| compound | symmetry | system | method | result |
|---|---|---|---|---|
| rhombohedral V4W | R-3m | - | r2SCAN+SOC | mean density of states in a window of roughly ±0.2 eV centred on E_F 1.402 states/eV per atom |
| (1 0 0)-oriented tetragonal BaIr2Sn2 surface | P4/nmm | film thickness 9.1 Å | TASK | mean density of states in a window of roughly ±0.2 eV centred on E_F 0.509 states/eV per atom |
| YNi2Ga | - | film with its surfaces parallel to the (11-20) planes, thickness: approx. 12 Å, indexing: ordered cell, substitution: Sn for outermost Ga | MVS | mean density of states in a window of roughly ±0.2 eV centred on E_F 0.675 states/eV per atom |
| (11-20)-oriented hexagonal Ni5Cu surface | P-6m2 | film thickness 7.4 Å | PBEsol | mean density of states in a window of roughly ±0.2 eV centred on E_F 1.529 states/eV per atom; spin polarization near E_F -76.69 %; maximum local spin moment 0.787 Bohr magnetons |
| (1 1 0)-oriented tetragonal W3MoCr2 surface | P4/mmm | film thickness 4.3 Å | LDA | mean density of states in a window of roughly ±0.2 eV centred on E_F 1.238 states/eV per atom |
| tetragonal Hf3TaMn4 | P4/mmm | - | r2SCAN | mean density of states in a window of roughly ±0.2 eV centred on E_F 0.818 states/eV per atom; spin polarization near E_F -67.93 %; maximum local spin moment 1.713 Bohr magnetons |
| V5GaAl2 | - | film with its surfaces parallel to the (100) planes, approximately 9 Å in thickness, {110}-oriented in the parent tetragonal frame, magnesium in place of the outermost aluminum | HSE06 | mean density of states in a window of roughly ±0.2 eV centred on E_F 0.547 states/eV per atom |
| MgSc3Ni2 | P4/mmm | - | LDA | mean density of states in a window of roughly ±0.2 eV centred on E_F 0.785 states/eV per atom |
| Hf2CuGe | - | (010) film, about 8 Å thick (on the ordered crystal's own axes), with Au for the outermost Cu | PBEsol | mean density of states in a window of roughly ±0.2 eV centred on E_F 0.781 states/eV per atom |
| monoclinic Sr2Pd2In3 | C2/m | - | HSE06 | mean density of states in a window of roughly ±0.2 eV centred on E_F 0.393 states/eV per atom |
| tetragonal Mn2Ge | I4/mmm | - | LDA | mean density of states in a window of roughly ±0.2 eV centred on E_F 1.046 states/eV per atom; spin polarization near E_F -36.59 %; maximum local spin moment 3.670 Bohr magnetons |
| (10-10)-oriented hexagonal Sc3RhGa3Si2 surface | P-62m | film thickness 11.3 Å | HSE06 | mean density of states in a window of roughly ±0.2 eV centred on E_F 0.305 states/eV per atom |